Computed values

Q: What does r2SCAN give for Be3ZnGe4As8 (space group P-4)?
A: The formation enthalpy is -0.2 eV atom⁻¹.